r2SCAN predicts that ScVB4 (P6/mmm, hexagonal) has a net magnetization of 0.00 μB/atom.
r2SCAN gives Y2NbReN6 (R3) a net magnetization of 0.00 μB/atom.
r2SCAN gives Tl4NdTe5 (R-3m) (remark: 4f moments left out) a net magnetization of 0.00 μB/atom.
r2SCAN gives LaBi3Fe4O12 (Pm, monoclinic) a net magnetization of 0.00 μB/atom.
PBE predicts that L12 PuPt3 has a net magnetization of 1.09 μB/atom.
r2SCAN gives Co6AlB6 (Cmmm, orthorhombic) a net magnetization of 0.00 μB/atom.
PBEsol gives CuNbS2 (R3m, rhombohedral) a net magnetization of 0.00 μB/atom.
PBE gives CaHfN2 (R-3m) a net magnetization of 0.00 μB/atom.
PBE predicts that ScBH (R-3m, rhombohedral) has a net magnetization of 0.00 μB/atom.
r2SCAN gives filled skutterudite ThFe4P12 a net magnetization of 0.00 μB/atom.
r2SCAN gives Hf2Pd3 (P4/mmm, tetragonal) a net magnetization of 0.00 μB/atom.
r2SCAN gives Rb2Gd4Pd2O9 (C2/m) a net magnetization of 0.00 μB/atom.
r2SCAN gives NaMn2AsS (I4mm) a net magnetization of 0.00 μB/atom.
HSEsol predicts that Rb2PtAs2 (Cmcm) has a net magnetization of 0.00 μB/atom.
optB86b-vdW predicts that SbCNCl6 (I4, tetragonal) has a net magnetization of 0.00 μB/atom.
r2SCAN+rVV10 predicts that TlAgCd2Se4 (I-4, tetragonal) has a net magnetization of 0.00 μB/atom.
r2SCAN predicts that ullmannite-type IrSbSe has a net magnetization of 0.00 μB/atom.
r2SCAN+rVV10 gives Ca4OF6 (P6_3mc, hexagonal) a net magnetization of 0.00 μB/atom.
r2SCAN+rVV10 gives BaTh2O2N2 (R-3m, rhombohedral) a net magnetization of 0.00 μB/atom.
r2SCAN predicts that CsCdPO4 (P-3, trigonal) has a net magnetization of 0.00 μB/atom.
r2SCAN gives Pr6Fe13Cu (I4/mcm, tetragonal) (remark: 4f moments left out) a net magnetization of 1.57 μB/atom.
r2SCAN+rVV10 gives BaThPb2 (Fm-3m, cubic) a net magnetization of 0.00 μB/atom.
optB86b-vdW predicts that Ca2Ti2O5Cl2 (I4/mmm) has a net magnetization of 0.00 μB/atom.
r2SCAN+U predicts that La3Br7 (Im-3m, cubic) has a net magnetization of 0.00 μB/atom.
r2SCAN+rVV10 predicts that (H3O)Ca(HSO4)3 (R3c, rhombohedral) has a net magnetization of 0.00 μB/atom.
r2SCAN gives Sr3RuO6 (P2_1/c, monoclinic) (remark: the magnetic order is undecided) a net magnetization of 0.20 μB/atom.
HSEsol gives BaSiTeO6 (P312, trigonal) a net magnetization of 0.00 μB/atom.
r2SCAN gives MnNiSi (P-62m, hexagonal) (remark: the magnetic order is undecided) a net magnetization of 1.09 μB/atom. Experimentally, MnNiSi (Pnma) has a saturation moment per atom of 0.773 μB (300 K, at 20 kOe).
r2SCAN predicts that LiZr2Ni2 (P4/mbm, tetragonal) has a net magnetization of 0.00 μB/atom.
r2SCAN+rVV10 gives Rb2LuInBr6 (Pc, monoclinic) a net magnetization of 0.00 μB/atom.
r2SCAN predicts that Gd3HgN (Pm-3m, cubic) has a net magnetization of 0.00 μB/atom.
r2SCAN+U+rVV10 gives Hg3MnO2F6 (R-3m) a net magnetization of 0.00 μB/atom.